α-cristobalite SiO2(101) slab bearing 4.9 single silanols (≡Si-OH) per square nanometer of surface, band of the symmetric C-H stretch of CH3 bonded to C (6 modes per cell) at the reacting site after the step O-H* + Hf(NEt2)4 → O-Hf(NEt2)3* + HNEt2, simulation cell of 1.6 nm² by GGA-PBEsol (remark: not checked against measurements; the product may have lower forms) → infrared intensity (per cell, field normal to the surface) 30 km/mol